{"compound": "Cu2CdGeSe2S2", "space_group": "Fmm2", "method": "SCAN+rVV10", "electron effective mass m* [m₀]": 0.08}
{"compound": "Cs2K2CdP2", "space_group": "#166", "method": "DFT-HSE06", "electron effective mass m* [m₀]": 0.31}
{"compound": "In2Ga2S3Se", "space_group": "#8", "method": "DFT (LDA)", "electron effective mass m* [m₀]": 0.13}
{"compound": "CsRbNb2N4", "space_group": "#216", "method": "BEEF-vdW", "electron effective mass m* [m₀]": 0.36}